First-principles data

Crystal  System  Method  Remark  Result
an O vacancy with added 2 H near the interface of amorphous SiO2 on amorphous InGaZnO4  1.6 Å into the amorphous SiO2 from interface 1  HISS  one site in one model; the passivant doesn't stay bonded at the defect; includes a wider rearrangement of the stack; its depth differs with its charge; the same calculation in HSE06 missed its lab check  (+4/+2) charge transition level above the a-InGaZnO₄ VBM 2.68 eV
N on O's site with added F near the interface of amorphous Al2O3 on amorphous InGaZnO4  0.2 Å into the amorphous InGaZnO4 from interface 1  TASK  one site in one model; a metastable level in HSE06; the glass itself may hold the carrier; the same calculation in HSE06 missed its lab check  (-1/-2) charge transition level above the a-InGaZnO₄ VBM 1.57 eV